First-principles data

compound  space group  case  functional  result
Fe₃O₂F₅  P1̄  transition: Curie  r2SCAN+U fit to orders  Curie-Weiss temperature by the fit to orders -776 K; magnon bandwidth by the fit to orders 85 meV
TlReOCl₅  Cc  transition: Néel  r2SCAN+rVV10 fit to orders  Curie-Weiss temperature by the fit to orders -33 K
CrV₂SbO₈  C2/m  transition: Curie  r2SCAN+U fit to orders  Curie-Weiss temperature by the fit to orders 127 K; magnon bandwidth by the fit to orders 102 meV; spin-wave stiffness by the fit to orders 74 meV Å²
K3Cr4F12  P1  transition: Curie  r2SCAN+U fit to orders  Curie-Weiss temperature by the fit to orders 352 K; magnon bandwidth by the fit to orders 123 meV; spin-wave stiffness by the fit to orders 84 meV Å²